DFT results

GGA-PBEsol run on LiSbS2 (P4/mmm) finished: energy relative to the P3m1 structure = -91.29 meV/atom